Interstitial O at the Ga core of the 30° Shockley partial in GaSb in F-43m (Burgers vector 1/6⟨112⟩, line along ⟨110⟩, glide plane (111), core structure: glide set, with its core atoms paired along the line, one defect per 17.3 Å of line) was studied in HSE06 on r2SCAN geometries (remark: the same calculation in r2SCAN missed its lab check in Si; an electronic state is unsure), where its dislocation binding energy of the defect with charge 0, positive if attractive equals 1.06 eV.
Within r2SCAN, Ti on Ga's site at the Ga core of the 30° Shockley partial in GaAs in F-43m (Burgers vector 1/6⟨112⟩, line along ⟨110⟩, glide plane (111), core structure: glide set, with its core atoms paired along the line, one defect per 16.0 Å of line) (remark: this method missed its lab check in Si) is found to have a dislocation binding energy of the defect with charge 0, positive if attractive of 0.41 eV and a dislocation binding energy of the defect with charge +1, positive if attractive of 0.55 eV.
Within HSE06 on r2SCAN geometries, Ti on Si's site at the Si core of the 90° Shockley partial in SiC in F-43m (Burgers vector 1/6⟨112⟩, line along ⟨110⟩, glide plane (111), core structure: glide set, with the double-period reconstruction, one defect per 12.3 Å of line) (remark: the same calculation in r2SCAN missed its lab check in Si) is found to have a dislocation binding energy for a Fermi level 0.64 eV above the valence band maximum, positive if attractive of 1.65 eV and a dislocation binding energy for a Fermi level 2.23 eV above the valence band maximum, positive if attractive of 0.82 eV.
Within HSE06 on r2SCAN geometries, Ge dopant at an C lattice site, 1/2⟨110⟩{001} Lomer edge dislocation, in cubic C in Fd-3m (Burgers vector 1/2⟨110⟩, line along ⟨110⟩, glide plane (001), core structure: 5/7 ring, one defect per 10.1 Å of line) (remark: the same calculation in r2SCAN missed its lab check in Si; the crystal between the cell's cores is strongly sheared) is found to have a dislocation binding energy of the defect with charge 0, positive if attractive of 5.60 eV.
Within PBEsol, S interstitial at the 60° 1/2⟨110⟩ dislocation in cubic Pt in Fm-3m (slip vector 1/2⟨110⟩ on (111), line sense along ⟨110⟩, one defect per 8.3 Å of dislocation length) (remark: the same calculation in r2SCAN missed its lab check in other metals) is found to have a segregation energy to the dislocation, sign chosen so that positive means attraction of 3.32 eV.
Within RPBE on PBEsol geometries, interstitial H at the 1/2⟨111⟩ edge dislocation in Ta in Im-3m (Burgers vector 1/2⟨111⟩, line along ⟨112⟩, glide plane (110), one defect per 8.0 Å of line) (remark: the same calculation in r2SCAN missed its lab check) is found to have a segregation energy to the dislocation, sign chosen so that positive means attraction of 0.17 eV.
Within HSE06 on r2SCAN geometries, substitutional Cr on the Si site at the 90° Shockley partial dislocation in cubic Si in Fd-3m (Burgers vector 1/6⟨112⟩, line along ⟨110⟩, glide plane (111), core structure: glide set, with the double-period reconstruction, one defect per 15.4 Å of line) (remark: the same calculation in r2SCAN missed its lab check) is found to have a dislocation binding energy for a Fermi level 0.09 eV above the valence band maximum, positive if attractive of 0.59 eV and a dislocation binding energy for a Fermi level 0.97 eV above the valence band maximum, positive if attractive of 1.16 eV.
Within PBEsol, Hf_Nb at the 1/2⟨111⟩ screw dislocation in cubic Nb in Im-3m (dislocation with b = 1/2⟨111⟩ lying along ⟨111⟩, defect–image distance 8.5 Å along the line) (remark: the same calculation in r2SCAN missed its lab check in other metals) is found to have a segregation energy to the dislocation, sign chosen so that positive means attraction of 0.18 eV.